## Pd8InB in P-3m1
PBEsol results
net magnetization: 0.00 Bohr magnetons per atom

## NbTc4Ge2 in P42/mnm
r2SCAN results
net magnetization: 0.00 Bohr magnetons per atom